Calculations on Na5Li4Ta3S12 (Pmn21) with r2SCAN, for one domain at 0 K yield a magnitude of the longitudinal piezoelectric coefficient d_33 along c of 73.4 pC/N.
Calculations on TbFe₂B₂ (I4/mmm) with r2SCAN yield a mass density of 8.09 g/cm³, a signed distance to the hull of all other phases (positive above) of 37 meV atom⁻¹ and a DOS at E_F of 0.34 per eV per atom.
With r2SCAN+rVV10, we obtain for rock-salt PbPo(111) surface an E_surf of 0.44 J m-2.
With r2SCAN, of the electrons alone, we obtain for RbAgTa₂O₆ (Fm3̄m) an index of refraction (n) of 2.337 and a refractive index anisotropy (Δn) of 0.000.